DFT results

tetragonal Ga₂ZnPdLa (space group I4̄m2, #119)
functional: HSE06
density of states N(E) averaged over approximately E_F ± 0.2 eV: 0.502 states/eV per atom

monoclinic BiGaSe (space group P2₁/m, #11), in the unit cell of AlBiSe
functional: r²SCAN+D3(BJ)
nearest-neighbor distance averaged over all atoms: 2.567 Å
average of the 4 shortest interatomic distances from the Ga site: 2.552 Å

rhombohedral BiSnSe₃ (space group R3̄, #148)
functional: PET-OMat-S+D3(BJ) (machine-learned potential)
remark: without LO-TO splitting
ω_max(Γ): 225 cm⁻¹

rhombohedral Pt₂PdSe₆ (space group R3̄, #148)
functional: r²SCAN+rVV10
heat of formation: -0.40 eV/atom

trigonal MoW₃Se₂Te₆ (space group P3m1, #156), uniaxially strained by +2.4% along [11̄00], zero transverse strain
functional: r²SCAN+rVV10
remark: without LO-TO splitting
ω_max(Γ): 293 cm⁻¹

rhombohedral Sn₂Pb₃S₂Se₃ (space group R3m, #160)
functional: r2SCAN
remark: doubtful: the gap is so narrow that the bands may be inverted
effective mass of electrons: 0.11 mₑ

tetragonal PbMg₂SiAs₄ (space group I4̄, #82)
functional: HSE06
computed E_g: 1.28 eV

tetragonal Au₃CaSi (space group I4mm, #107)
functional: r2SCAN
density of states N(E) averaged over approximately E_F ± 0.2 eV: 0.344 states/eV per atom
direction-averaged Drude plasma frequency: 5.945 eV
ħω_p,ab: 5.938 eV
Drude plasma energy ħω_p along the c axis: 5.959 eV
product of resistivity and electron mean free path, averaged over directions: 12.88 10⁻¹⁶ Ω m²
ρ_0λ within the basal plane: 12.63 10⁻¹⁶ Ω m²